Computed values

Task: estimate the LAK on r²SCAN geometries result for an In atom (bonded to 6 O; 3.84 Å from the defect) at an O vacancy (charge 0; the missing O was bonded to 1 In and 2 Ga; nearest metals Ga at 1.6 Å, Ga at 1.9 Å, In at 2.0 Å, Ga at 3.2 Å and In at 3.2 Å) in amorphous InGaO_x (In/Ga = 3/1) (remark: such values missed their lab check, which had only other elements; a learned potential made the glass).
Answer: ¹¹⁵In nuclear quadrupole coupling constant (C_Q) -186 MHz

Task: estimate the r²SCAN result for the V_Ru–Cl complex in Ru2Al3 in I4/mmm (Cl coordination: 4 Ru + 5 Al, one Al atom shifted from Al site to Ru site).
Answer: ħω_min of the three Cl normal modes (frozen host) 36 meV, Cl LVM energy (middle of 3 modes, fixed host) 39 meV and energy of the highest of the three local vibrational modes of Cl in a frozen host lattice 39 meV

Q: What does ωB97M-V/SMD//B3LYP-D4 with no outer waters give for the ligand exchange [TaO(OH)3(H2O)2] + C2H5NO2 → [TaO(C2H4NO2)(OH)2(H2O)] + 2 H2O in water (ligand, in any protonation state: glycinate) (remark: not checked against measurements, and ωB97M-V/SMD's mean absolute error on binding constants is 8.1 log units)?
A: The base-10 logarithm of the equilibrium constant at 25 °C is 6.5 and the ΔrG⦵(25 °C) is -37.2 kJ mol⁻¹.

Task: estimate the GGA-PBEsol result for Pt replacing Al in B2 RuAl (remark: not checked against measurements).
Answer: ΔEf at a hydrostatic volume change ΔV/V0 = -1.5% 69 meV, ΔEf at a hydrostatic volume change ΔV/V0 = +1.5% -62 meV, strain-induced change in formation energy, (001) biaxial strain of -2% 82 meV, strain-induced change in formation energy, (001) biaxial strain of +2% -97 meV, change in defect formation energy at -1% strain under uniaxial stress along [100] 14 meV and change in defect formation energy at +1% strain under uniaxial stress along [100] -17 meV

Task: estimate the harmonic transition-state theory on rev-vdW-DF2 result for the decomposition of chemisorbed or physisorbed AlClF to surface-bound AlCl and F on Al/Ni-terminated NiAl(110) (remark: this method missed its lab check on barriers).
Answer: log10(kf/s⁻¹) at 200 °C 4.8, log10(kf/s⁻¹) at 300 °C 6.2, log10(kf/s⁻¹) at 400 °C 7.3 and 300 °C reverse rate constant per site at unit coverages, log10(k/s⁻¹) 12.3

Task: estimate the optB88-vdW//rev-vdW-DF2 result for H loss from cyclo[CH(CH2CH3)CH2CH2CH2CH2]* to the surface, giving cyclo[C(CH2CH3)CH2CH2CH2CH2]* + H*, on Ru(0001) (remark: not checked against measurements).
Answer: ΔrE for separately adsorbed species 0.23 eV

Q: What does HSE06 on r²SCAN geometries give for a Ga atom (neighbours O at 1.83, 1.85 and 1.90 Å; H at 1.58 Å; nearest metal Ga at 3.09 Å; 1.58 Å from the defect) at an O vacancy holding one H (charge +1; as H on metal; the missing O was bonded to 1 In and 3 Ga; nearest metals Ga at 2.0 Å, Ga at 2.3 Å, Ga at 2.4 Å, In at 2.5 Å and Ga at 3.7 Å) in a-InGaZnO4 (remark: such values missed their lab check; a learned potential made the glass; the sign means little, as η is near 1)?
A: The ⁷¹Ga quadrupole coupling C_Q (eQV_zz/h) is -15.0 MHz and the EFG asymmetry parameter η is 0.95.

Task: estimate the r²SCAN result for a regular O atom near the interface of amorphous SiO2 on β-Ga2O3(-201) (1.3 Å into the amorphous SiO2 from interface 2, total charge +1, reaction: among the atoms of O-H, a step that breaks Ga-O, Ga-O and O-H and forms O-H) (remark: one path at one site in one model; a more direct path may be much lower; the products have a lower arrangement; not checked against measurements).
Answer: activation energy of the reverse reaction 0.11 eV

Task: estimate the transition-state theory on ωB97M-V//r²SCAN+rVV10 result for tetrakis(dimethylamido)hafnium adsorbed on a full inhibitor layer of pyrrole (bound by pyrrole + OH* → C4H4N* + H2O; 3.3 per nm²), less one molecule per cell, on amorphous HfO2 film surface with an areal OH density of 6.7/nm² (1.19 nm² of surface per supercell) (remark: not checked against measurements; one patch of a glass that a learned potential made; with estimated vibrations).
Answer: Ea(molecular desorption, 250 °C) in the Arrhenius rate law 1.26 eV, log10 k_des (k_des in s⁻¹) for desorption of the intact molecule at 150 °C 4.1, log10 k_des (k_des in s⁻¹) for desorption of the intact molecule at 250 °C 7.0 and log10 k_des (k_des in s⁻¹) for desorption of the intact molecule at 350 °C 8.9

Task: estimate the B2GP-PLYP-D3(BJ)//ωB97X-D3(BJ) result for the gas-phase dissociation GaMe2(NEt2) → GaMe(NEt2) + CH3 (remark: not checked against measurements).
Answer: BDE(0 K) 3.23 eV

Q: What does RPBE give for a lone Ru adatom on the Pt-alloyed Ta(110) surface, with Pt in 25% of top-layer sites (remark: not checked against measurements; the added element's arrangement is assumed)?
A: The lowest hopping diffusion barrier is 0.996 eV and the adatom–surface atom exchange barrier, Eex is 0.813 eV.

Q: What does transition-state theory on rev-vdW-DF2//r²SCAN+rVV10 give for triethylaluminium adsorbed on a full inhibitor layer of aniline (bound by aniline → C6H6N* + ½ H2; 2.6 per nm²) on pristine Mo(110) (1.54 nm² of surface per supercell) (remark: not checked against measurements; with estimated vibrations)?
A: The Ea(molecular desorption, 250 °C) in the Arrhenius rate law is 0.97 eV, the log10 k_des (k_des in s⁻¹) for desorption of the intact molecule at 150 °C is 8.4, the log10 k_des (k_des in s⁻¹) for desorption of the intact molecule at 250 °C is 10.6 and the log10 k_des (k_des in s⁻¹) for desorption of the intact molecule at 350 °C is 12.1.

Task: estimate the r²SCAN result for wurtzite GaN with In on 16.7% of the cation sites ((0001) film at +2% biaxial strain, one quasi-random Ga40In8N48 cell, single domain) (remark: not checked against measurements).
Answer: C11 297 GPa, C12 100 GPa, C13 88 GPa, C33 320 GPa and C44 90 GPa

Q: What does harmonic transition-state theory on RPBE//rev-vdW-DF2 give for the reaction SiH* → H* + Si* on Si-terminated NiSi2(111) (remark: no saddle, and the path may rise further)?
A: The log10(kf/s⁻¹) at 200 °C is 11.8, the log10(kf/s⁻¹) at 300 °C is 12.0, the log10(kf/s⁻¹) at 400 °C is 12.1 and the 300 °C reverse rate constant per site at unit coverages, log10(k/s⁻¹) is 9.3.

Q: What does RPBE give for a single Cu adatom on the Cu_0.75Sb_0.25 surface alloy on Cu(100) (alloyed in the top layer only) (remark: the same calculation in r2SCAN+rVV10 missed its lab check on metal adatoms; the adatom is metastable, as it's lower once it enters or rearranges the surface; the added element's arrangement is assumed)?
A: The adsorption energy referenced to the isolated gas-phase atom (negative if bound) is -2.067 eV.

Q: What does PBE0-D3(BJ)/SMD//B3LYP-D4 with no outer waters give for the aqueous conversion of [Fe(C3H2O4)(H2O)4] (octahedral, quintet, ligand bound by 2 carboxyl O) to [Fe(C3H2O4)(H2O)5] (octahedral, quintet, ligand bound by 1 carboxyl O) (balanced by liquid water; ligand, in any protonation state: malonate) (remark: not checked against measurements)?
A: The standard free energy change ΔG° at 25 °C is 21.8 kJ mol⁻¹.

Task: estimate the harmonic transition-state theory on rev-vdW-DF2 result for the reaction SiBr3CH3* → SiBr3* + CH3* on Si-terminated hexagonal MoSi2(10-11) (remark: this method missed its lab check on barriers).
Answer: log10(kf/s⁻¹) at 200 °C -6.0, log10(kf/s⁻¹) at 300 °C -2.7, log10(kf/s⁻¹) at 400 °C -0.4 and base-10 logarithm of the reactive sticking coefficient at 300 °C -15.1

Task: estimate the HISS + transition-state theory with a kT/h prefactor result for an O vacancy near the interface of amorphous Al2O3 on amorphous InGaZn4O7 (2.6 Å into the amorphous InGaZn4O7 from interface 2, total charge +1, reaction: H in the O vacancy → the vacancy + H on a nearby anion) (remark: one path at one site in one model; the products have a lower arrangement; not checked against measurements).
Answer: log10 of the ZPE-corrected reverse rate constant in s⁻¹ at 125 °C 10.4 and log10 of the ZPE-corrected reverse rate constant in s⁻¹ at 400 °C 11.6

Q: What does r²SCAN on r²SCAN+rVV10 geometries give for reacted MeCHO (inserted into a surface Si-Si bond) on Si(100)-(2×1):Cl with Cl–Si–Si–Cl dimers (surface coverage 0.85 nm⁻²) (remark: other products may be lower)?
A: The adsorbate-induced VL shift vs. the surface before adsorption is -0.32 eV.

Q: What does PBEsol ΔSCF on r²SCAN+rVV10 geometries give for a C atom (bonded to 3 H and Pt; 6.3 Å above the adsorbate-free surface's top heavy atom) of intact adsorbed Pt(MeCp)Me3 on clean CoSi2(111) with the surface stacking sequence Si/Co/Si (surface coverage 0.91 nm⁻²) (remark: not checked against measurements; a charge-transfer final state, so the main line may lie higher)?
A: The C 1s binding energy shift relative to C bonded to 3 H and Pt in gas-phase MeCpPtMe3, with the work function of the adsorbate-free surface added is 0.03 eV.

Task: estimate the GGA-PBEsol result for B1-phase GaN with Sb occupying 8.33% of cation sites (relaxed lattice parameters and positions (zero stress), one Ga44Sb4N48 SQS, no configurational averaging) (remark: not checked against measurements).
Answer: a lattice parameter 4.299 Å

Task: estimate the PBE0-D3(BJ)//ωB97X-D3(BJ) result for the gas-phase dissociation AlH(NMe3) → AlH + NMe3 (remark: not checked against measurements).
Answer: BDE(0 K) 0.76 eV

Task: estimate the ωB97M(2)//PBE0-D3(BJ) result for the gas-phase reaction Ru2O2F8 → 2 RuOF4 (remark: not checked against measurements).
Answer: enthalpy change of dissociation at 298 K 24.3 kJ mol⁻¹

Q: What does r²SCAN+rVV10 give for the reaction AlHMe2 → AlMe2* + H* (dissociative adsorption) on bare Rh(111) (0.99 nm² cell) (remark: this method missed its lab check on barriers; a higher saddle may lie on the way; r2SCAN+rVV10's magnetism here may be an artefact; the saddle covers only a later part of the step)?
A: The activation energy relative to the initial point of the path is 0.04 eV and the energy of the transition state above the separated reactants is -3.40 eV.

Q: What does r²SCAN give for Ba replacing Ga in CuAu-I Ga0.5Al0.5As (atomically ordered alloy)?
A: The Q_Bader(Ba), q = 0 is 1.30 e and the Q_Bader(Ba), q = -1 is 1.29 e.

Q: What does B2GP-PLYP-D3(BJ)//ωB97X-D3(BJ) give for the gas-phase ion-pair formation e⁻ + SiF3(SMe) → SiF3⁻ + SMe⁺ + e⁻ (remark: not checked against measurements)?
A: The thermodynamic threshold (T = 0 K) is 10.75 eV.

Task: estimate the ωB97M-V//ωB97X-D3(BJ) result for the gas-phase dissociative electron attachment e⁻ + Ru(EtCp)Et(CO) → RuEt(CO)⁻ + EtCp (remark: not checked against measurements; a ground state's spin is unsure).
Answer: thermodynamic threshold (T = 0 K) 3.42 eV

Q: What does r²SCAN+rVV10 on rev-vdW-DF2 geometries give for an ordered monolayer of the thiol C10H5F17S (R-SH → RS* + ½ H2, R = 1H,1H,2H,2H-perfluorodecyl) on clean tungsten (110) surface (3.54 molecules per square nanometre, with 1 in the computational cell) (remark: this kind of calculation missed its lab check; such changes were mostly too negative)?
A: The work function shift ΔΦ on coating is -0.17 eV.

Q: What does PBE0-D3(BJ)//ωB97X-D3(BJ) give for gaseous AsF5 (name: arsenic pentafluoride) (remark: not checked against measurements)?
A: The adiabatic IE to a weakly bound cationic complex of fragments is 13.51 eV, the vertical electron affinity is 0.75 eV, the EA (adiabatic) is 2.73 eV and the VDE of the anion is 4.47 eV.

Task: estimate the RPBE result for the vacancy-mediated La self-diffusion jump in LaSi2 in I41/amd (migration path of 4.07 Å, initial-to-final site vector (0, -0.5, 0.25) in crystal coordinates) (remark: not checked against measurements).
Answer: migration energy Em 3.05 eV

Q: What does PBE0-D3(BJ)//ωB97X-D3(BJ) give for gaseous Fe(CO)3(OH2)⁺ (quartet, cation of: aquatricarbonyliron) (remark: a ground state's spin is unsure)?
A: The electronic spin-state splitting E_doublet − E_quartet is 0.19 eV.

Q: What does ωB97X-D3(BJ) give for gaseous InEt2Cl (name: chlorodiethylindium)?
A: The zero point energy (ZPE) is 3.569 eV.